Within r2SCAN, In2Al5As5Sb2 (R3m) is found to have a cell parameter a of 4.202 Å, a cell parameter along the c axis of 72.02 Å, a D_calc of 4.445 g/cm^3 and a mean distance to the closest neighbouring atom of 2.501 Å.